DFT results

* Sb2S2Te (I41md): DFT (PBE) (remark: doubtful: it relaxed to a cell whose proportions differ from the given one's by over 8%) electron effective mass m* 2.33 m_0
* ordered Hg0.25Zn0.75S (P3m1), under biaxial strain of -1.5% in the (0001) plane: PW91 electron effective mass m* 0.12 m_0